Calculated properties

| formula | space group | case | theory | result | expt. |
|---|---|---|---|---|---|
| AlTi | P-3m1, trigonal | 4 + 4 superlattice | PET-OMat-S (machine-learned potential) | volume 16.9 Å³/atom | - |
| 2H-CSi | - | at 4 GPa | GGA-PBEsol | elastic constant C33 569.0 GPa; elastic constant C44 151.4 GPa; Poisson's ratio (Hill average) 0.188; longitudinal speed of sound in a polycrystal 12.20 km/s; transverse speed of sound in a polycrystal 7.562 km/s; elastic Debye temperature 1146 K | CSi (3C, F-43m) at ambient pressure: Debye temperature = 1200 K (300 K); CSi (phase not stated) at ambient pressure: Poisson's ratio = 0.19 (ceramic, sintered), longitudinal speed of sound = 11.99 km/s (ceramic, armour-grade tile, density 3.152 g/cm3, ultrasonic), transverse speed of sound = 7.3 km/s |
| InGaN2 | R3m | -1.5% uniaxial strain along [0001] | GGA-PBEsol | elastic constant C33 318.8 GPa; elastic constant C44 59.75 GPa; energy relative to the unstrained cell 2.795 meV/atom; uniaxial stress, positive in tension -4.268 GPa; Poisson's ratio (Hill average) 0.313; longitudinal speed of sound in a polycrystal 6.172 km/s | - |
| O3-CoLiO2 | - | - | GGA-PBE | lowest optical phonon at the zone centre (negative if imaginary) 232.5 cm⁻¹ | - |